First-principles data

Si(100)-(2×1), with one Cl on each dimer atom, surface Si atom (bonded to 3 Si, and to F of the adsorbate; 2.0 Å below the adsorbate-free surface's top heavy atom) beside reacted HfF4 (turned into ClF4Hf (with Cl from the slab, on Si)), coverage 0.85 per nm²; r2SCAN+rVV10 (remark: other products may be lower); shortest Si–Si bond length: 2.34 angstrom; longest Si–Si bond length: 2.40 angstrom; length of the Si-F bond to the adsorbed species: 1.65 angstrom